DFT results

Compound; Symmetry; Functional; Remark; Mixing enthalpy with respect to I4/mmm Pb₂SnSSe₂ and I4/mmm Pb₂SnSTe₂ [meV atom⁻¹]
ordered Pb₂SnSTe₀.₅Se₁.₅; Amm2, No. 38; DFT-PBEsol; doubtful: the cell and its end members may not have kept one structure; 12.14